MnFe2PdNi2, (110) film, about 7 Å thick (on the ordered crystal's own axes)
functional: HSEsol
near-Fermi-level density of states (DOS, window half-width ≈ 0.2 eV): 0.303 states/eV per atom
near-EF spin polarization: -35.38 %
maximum site-projected spin moment: 4.260 Bohr magnetons

BiPdMg2 [P4/mmm, No. 123], (110) face, 7.0 Å thick film
functional: hybrid DFT (HSE06)
near-Fermi-level density of states (DOS, window half-width ≈ 0.2 eV): 0.223 states/eV per atom

InSc2N, (10-10) surface slab, thickness t ≈ 14 Å (ordered-cell indices)
functional: HISS
near-Fermi-level density of states (DOS, window half-width ≈ 0.2 eV): 0.457 states/eV per atom

PtNiAl2, (110) film, about 8 Å thick
functional: DFT (r2SCAN)
remark: doubtful
near-Fermi-level density of states (DOS, window half-width ≈ 0.2 eV): 0.440 states/eV per atom